{"formula": "Mo2Tc2C3", "sg": "C2/m", "xc": "DFT-r2SCAN", "B_0 [GPa]": 220}
{"formula": "CdZnAsCl", "sg": "Pna21", "xc": "DFT-r2SCAN", "B_0 [GPa]": 35}
{"formula": "HfC (hafnium carbide)", "sg": "P6_3/mmc", "xc": "DFT-r2SCAN", "B_0 [GPa]": 243, "lab value": "HfC (rock salt, Fm-3m): bulk modulus = 243 GPa (single crystal, from measured single-crystal elastic constants)"}
{"formula": "RaCu2TiS4", "sg": "P3_121", "xc": "r²SCAN+rVV10", "B_0 [GPa]": 67}
{"formula": "CaNiGe3", "sg": "I4mm", "xc": "DFT-r2SCAN", "B_0 [GPa]": 88}
{"formula": "ZrGeTe", "sg": "P4/nmm", "xc": "DFT-r2SCAN", "B_0 [GPa]": 40}
{"formula": "Th2TiN3", "sg": "Immm", "xc": "DFT-r2SCAN", "B_0 [GPa]": 198}
{"formula": "Na2Zr3O2N2", "sg": "P-3m1", "xc": "r²SCAN+rVV10", "B_0 [GPa]": 90}
{"formula": "PtTi15O32", "sg": "Fmmm", "xc": "DFT-r2SCAN", "B_0 [GPa]": 235}
{"formula": "Rb3Cr7O12", "sg": "C2/m", "xc": "DFT-r2SCAN", "B_0 [GPa]": 122}
{"formula": "Cr3Ru2HgGe", "sg": "P4/nmm", "xc": "DFT-r2SCAN", "B_0 [GPa]": 112}
{"formula": "Li5ScS4", "sg": "Pmmn", "xc": "DFT-r2SCAN", "B_0 [GPa]": 37}
{"formula": "SrIrSi4", "sg": "Pmma", "xc": "DFT-PBEsol", "B_0 [GPa]": 96}
{"formula": "MnTiO4", "sg": "P2_1/m", "xc": "r²SCAN+U", "B_0 [GPa]": 134}
{"formula": "AgBe2Au3O8", "sg": "P21/m", "xc": "r²SCAN+rVV10", "B_0 [GPa]": 137}
{"formula": "MgNiIr5CdB2", "sg": "Cmmm", "xc": "r²SCAN+U", "B_0 [GPa]": 225}
{"formula": "TaVB3", "sg": "Cmcm", "xc": "DFT-r2SCAN", "B_0 [GPa]": 304}
{"formula": "Mg3ZnN", "sg": "Pm-3m", "xc": "r²SCAN+rVV10", "B_0 [GPa]": 80}
{"formula": "Sc2Os", "sg": "Fd-3m", "xc": "DFT-r2SCAN", "B_0 [GPa]": 119}
{"formula": "Sn9Sb6OSe2", "sg": "P31m", "xc": "DFT-r2SCAN", "B_0 [GPa]": 27}
{"formula": "Ta48Ge15Se", "sg": "P1", "xc": "DFT-r2SCAN", "B_0 [GPa]": 213}
{"formula": "SrCaO(O2)", "sg": "P4/nmm", "xc": "DFT-r2SCAN", "B_0 [GPa]": 92}
{"formula": "CeTh3C4", "sg": "P4/mmm", "xc": "r²SCAN+rVV10", "B_0 [GPa]": 138}
{"formula": "Ca5LaCoGe5", "sg": "P2_1/m", "xc": "DFT-r2SCAN", "B_0 [GPa]": 48}